Calculated properties

Sc2InGa3N6 in Pm | GW (G0W0@HSE06) | calculated band gap: 1.6 eV
NbVN2 in Imm2, uniaxial strain ∥ [001]: -1.2% | vdW-DF-cx | calculated band gap: 0.0 eV
Mg2SnGeN4 in Pmn2_1, -1.5% strain along [100], no Poisson relaxation | DFT-HSE06 | calculated band gap: 2.9 eV
Ga3Al3P5As in P3m1 | DFT-PBEsol | hole mass (harmonic mean over directions): 0.334 m_e | shear modulus (Hill average): 46.40 GPa | Young's modulus (Hill average): 117.3 GPa | elastic constant C11: 150.9 GPa | elastic constant C12: 54.87 GPa
LaMoGeN in P4/nmm | DFT-PBEsol | density: 7.750 g/cm³ | mean distance to the nearest neighbour: 2.181 Å | lattice constant a: 3.856 Å | lattice constant c: 9.264 Å | mean distance from the Mo site to its 4 nearest neighbours: 2.559 Å
Sc2ZnSnO6 in R3 | rigid-ion Morse (force field) (remark: without LO-TO splitting) | highest zone-center phonon: 760 cm⁻¹
Ti3Ta6Mo2W in Immm | PET-OMAD-S (machine-learned potential) | volume: 17 Å³ per atom
SrMg2InAl in I4mm | SCAN | density of states within about 0.2 eV of the Fermi level: 0.517 states/eV per atom